{"formula": "β-Si3N4(0001) with surface group densities of 6.0 nm⁻² for NH2 and 6.0 nm⁻² for NH", "case": "etch step (*N)2(*NH)SiF + HF(g) + MeOH(g) → (*N)2SiF2···*NH2 + CH3OH(g) (HF adding across the Si-N back bond (to *NH), with MeOH as the proton's relay), cell area 1.50 nm²", "xc": "HSE06-D3(BJ)//r²SCAN+rVV10 with a ωB97M-V cluster correction", "remark": "r2SCAN+rVV10 missed its lab check on barriers; a higher saddle may lie on the way", "barrier height ΔE‡ above the adsorbed pre-reaction complex [eV]": 1.55, "energy of the transition state with respect to the infinitely separated reactants [eV]": 0.12, "energy barrier for the back reaction from the adsorbed product complex [eV]": 0.54, "effective activation energy Ea,eff (largest rise from any state to any subsequent state, desorption included) [eV]": 1.64}